Calculated properties

At the HSE06 on r²SCAN+rVV10 geometries level, Zn-doped rock-salt CaO (2 Zn replacing Ca in 16 formula units) (single SQS, relaxed to zero stress) (remark: not checked against measurements) shows a formation energy from 0.875 CaO (rock salt) + 0.125 ZnO (wurtzite) of 91.9 meV per formula unit.